Computed values

We ran a mean-field microkinetic model on rev-vdW-DF2 (worse than guessing on published processes) on thermal ALD of Ti5Si3 on Si/Ti-terminated Ti5Si3(0001) from TiCpCl3, then SiHCl3, then H2 (doses: 10 Pa for 2 s then 100 Pa for 10 s then 100 Pa for 10 s, with 5 s purges) (remark: this model missed its lab check; the model has no sink for the precursor's carbon, so any that stays limits growth; some by-products' volatility is assumed; no growth of Ti5Si3, with solid TiCl3 favoured; that may be false, as this functional puts deposition too far uphill) and found that its net growth per cycle of silicon at a deposition temperature of 100 °C is 0.00 atoms/nm² and its net growth per cycle of titanium at a deposition temperature of 100 °C is 0.00 atoms/nm².
We ran a mean-field microkinetic model on rev-vdW-DF2 (worse than guessing on published processes) on thermal ALD of TiSi2 with TiF4 precursor followed by Si3H8 co-reactant on TiSi2(021) (C49 phase, Si termination, a < c < b) (doses: 10 Pa for 2 s then 100 Pa for 10 s, with 5 s purges) (remark: this model missed its lab check; some by-products' volatility is assumed; self-limited growth) and found that its net growth per cycle of silicon at a deposition temperature of 200 °C is 0.74 atoms/nm², its net growth per cycle of titanium at a deposition temperature of 200 °C is 0.37 atoms/nm², its net growth per cycle of silicon at a deposition temperature of 300 °C is 10 atoms/nm² and its net growth per cycle of titanium at a deposition temperature of 300 °C is 5.2 atoms/nm².